Computed values

Calculations on gaseous PdF(hfac)⁺ (doublet, cation of: fluoro(hexafluoroacetylacetonato)palladium) with B2GP-PLYP-D3(BJ)//ωB97X-D3(BJ) (remark: spin-contaminated) yield an electronic energy of the quartet relative to the doublet of 0.40 eV.